## ordered Ba₂Sn₀.₇₅Ge₀.₂₅P₂ in P1, #1, under biaxial strain of -2.4% in the (001) plane, other dimensions fixed
r2SCAN results
electron band mass: 0.52 m_e

## ZrSn₂PtSe₈ in P2/m, #10
BEEF-vdW results
electron band mass: 0.52 m_e

## 4H-zinc(II) sulfide
PBEsol results
electron band mass: 0.17 m_e
lab value: ZnS (phase not stated): electron mass = 0.28 m_e (at Γ)

## Cs₂ScI₅ in P4/mmm, #123, uniaxial strain ε = +1.5% along [001]
LDA results
remark: doubtful
electron band mass: 3.00 m_e

## ordered Ba₀.₂₅Sr₀.₂₅Ca₀.₅Se₂ in P422, #89
HLE17 results
electron band mass: 0.52 m_e

## rhombohedral BFO in R3c, #161, +1.8% shear deformation between [11̄00] and [112̄0]
r2SCAN results
electron band mass: 3.75 m_e

## ordered Hf₀.₈Zr₀.₂S₁.₈Se₀.₂ in P3m1, #156
r²SCAN+D3(BJ) results
electron band mass: 0.76 m_e

## AgAu₂PSe₄ in I4̄2m, #121
HSE06 results
electron band mass: 0.05 m_e

## MnB₂GeO₆ in R3̄, #148, magnetic ordering: ferromagnetic
mTASK results
electron band mass: 0.63 m_e

## InTlF₆ in R3̄, #148, same cell size and shape as BiTlF₆
revTPSS results
electron band mass: 0.50 m_e

## Ta₂NbSbO₁₀ in Pm, #6, under biaxial strain of +4.5% in the (010) plane, other dimensions fixed
rev-vdW-DF2 results
remark: doubtful
electron band mass: 1.31 m_e

## hexagonal cadmium(II) selenide, uniaxial strain ε = -2.4% along [11̄00]
OFR2 results
electron band mass: 0.08 m_e
lab value: unstrained CdSe (wurtzite, P63mc): electron mass = 0.13 m_e (300 K)

## HfSi₃C₄ in Amm2, #38
revTPSS results
electron band mass: 0.42 m_e

## germanium oxide in Ama2, #40
optB88-vdW results
electron band mass: 0.57 m_e

## C₆H₁₀F₆N₂Si in P2/c, #13, 8 GPa
HSE06+D3 results
electron band mass: 1.43 m_e

## ZnMgAsO₄F in C2/c, #15
r2SCAN results
electron band mass: 0.37 m_e

## PbH₃Br in Cmc2₁, #36, 5 GPa
rVV10 results
electron band mass: 0.24 m_e

## carbon ditelluride in Pnma, #62
rVV10 results
electron band mass: 0.78 m_e

## ordered NaBa₀.₅Sr₀.₅BO₃ in Cm, #8, (100) biaxial strain, ε = -2%
HSE06 results
electron band mass: 0.52 m_e

## MgAg2SiTe4 in I-42m, -1.5% uniaxial strain along [110], other dimensions held
PBEsol results
electron band mass: 0.10 m_e

## GeCl₃F₃Si in C2/m, #12, 2 GPa
LDA results
electron band mass: 0.88 m_e

## MgBe7S5Se3 in P3m1
r²SCAN+rVV10 results
electron band mass: 0.51 m_e

## NaFeAlH₆ in P312, #149, (0001) biaxial strain, ε = +1.5%
PBEsol results
electron band mass: 1.06 m_e

## Pb₄Hg₃S₆Se in R3m, #160, same cell size and shape as Cd₄Hg₃S₆Se
r2SCAN results
remark: doubtful: the gap is so narrow that the bands may be inverted
electron band mass: 0.71 m_e

## Bi₄Sn₃O₁₂ in I4/mmm, #139
r²SCAN+D3(BJ) results
remark: doubtful: two programs disagree under rev-vdW-DF2
electron band mass: 0.39 m_e

## C10Cl4N4S4 in P21/c
HSE03 results
remark: doubtful
electron band mass: 4.23 m_e

## InAsSSe₂ in P3m1, #156
r²SCAN+rVV10 results
electron band mass: 0.21 m_e

## PdSnSe₃ in C2/m, #12
rev-vdW-DF2 results
electron band mass: 0.29 m_e

## ordered Sr₂Si₀.₅Ge₀.₅O₄ in Cmmm, #65
MS0 results
electron band mass: 0.44 m_e

## CCl₃F₃Si in C2/m, #12
rVV10 results
electron band mass: 1.98 m_e

## Cs2Rb2AgAuP2 in C2, +2.4% shear strain between [010] and [100]
HSE06 results
electron band mass: 0.46 m_e

## ordered SrCd₀.₅Zn₀.₅OS in P3m1, #156
TASK results
electron band mass: 0.33 m_e